HSE06 gives an aluminum-for-silicon substitution (Al$_\text{Si}$) in α-quartz SiO$_2$ (space group P3$_2$21) (charge 0, spin 1/2, about C1 symmetry, nucleus: O with 2 Si at 1.60 to 1.62 Å, 2.57 Å from the atom with the most spin) (remark: HSE06, which gave the structure, may spread the hole too far) a principal ¹⁷O hyperfine value (smallest in size) of 10.3 MHz, a principal ¹⁷O hyperfine value (middle in size) of 10.4 MHz, a principal ¹⁷O hyperfine value (largest in size) of -28.8 MHz and a core-polarization part of the isotropic ¹⁷O hyperfine coupling of 10.8 MHz.